formula  space group  system  functional  remark  result
NiAuCu$_{2}$In$_{2}$  P3m1  -  SevenNet-0 (machine-learned potential)  -  volume 15.7 Å³/atom
Nb3Ru2Al7  Fmmm  -0.5% biaxial strain in the (100) plane  SCAN  -  density of states within about 0.4 eV of the Fermi level 0.646 states/eV per atom
ordered ReS₀.₅Se₁.₅  -  sheet, same cell size and shape as W₂SSe₃  WC  doubtful  work function 4.54 eV
ordered InP$_{0.5}$As$_{0.5}$  P$\bar{4}$m2  +4.5% shear strain between [110] and [001]  PBE  -  energy relative to the unstrained cell 6.188 meV/atom; shear stress 1.609 GPa
MnFePt$_{6}$  P4/mmm  -  MACE-MPA-0 (machine-learned potential)  -  shear modulus (Hill average) 91.17 GPa; Young's modulus (Hill average) 242.5 GPa; elastic constant C11 329.9 GPa; elastic constant C12 192.5 GPa; elastic constant C13 192.3 GPa; elastic constant C33 325.4 GPa
hcp Ru  -  -  PBE  -  lowest optical phonon at the zone centre (negative if imaginary) 188.4 cm⁻¹
InGaSe2  P-6m2  +1.6% biaxial strain in the (0001) plane, other dimensions held  PBEsol+D3(BJ)  -  hole mass (harmonic mean over directions) 0.134 m_e
Ti$_{4}$C$_{3}$  R$\bar{3}$m  -  RPBE  doubtful: it includes the strain energy of another functional's geometry  energy of formation -0.55 eV/atom
WVGeSi$_{3}$  Cm  -  r2SCAN  -  energy of formation -0.25 eV/atom
Sc$_{2}$ZnPb  P4/mmm  -  r2SCAN  -  density of states within about 0.2 eV of the Fermi level 0.576 states/eV per atom; mean Fermi velocity 3.391 10⁵ m/s
HfN  P6$_{3}$/mmc  -  PET-MAD-S 1.6 (machine-learned potential)  -  lowest optical phonon at the zone centre (negative if imaginary) 131.8 cm⁻¹
KYF4  R-3m  -  PET-MAD-S 1.6 (machine-learned potential)  -  bulk modulus 57 GPa
ZrTi2Si2Ge  Cmmm  -0.75% uniaxial strain along [100]  PBE  -  volume 16.3 Å³/atom
ordered Hg$_{0.5}$Zn$_{0.5}$Ga$_{2}$S$_{4}$  C2  -  revPBE  -  mean electron mass 0.22 m_e
ordered In$_{0.5}$Ga$_{0.5}$Sb  P3m1  -  PET-OMat-S (machine-learned potential)  -  shear modulus (Hill average) 20.95 GPa; Young's modulus (Hill average) 53.35 GPa; elastic constant C11 68.41 GPa; elastic constant C12 27.88 GPa; elastic constant C13 19.28 GPa; elastic constant C33 83.21 GPa
MnRuCo$_{2}$Pb$_{2}$  P$\bar{3}$m1  +1.5% uniaxial strain along [1-100]  r2SCAN  -  density of states within about 0.2 eV of the Fermi level 0.478 states/eV per atom; spin polarisation near the Fermi level 9.29 %; largest spin moment on one atom 3.768 μB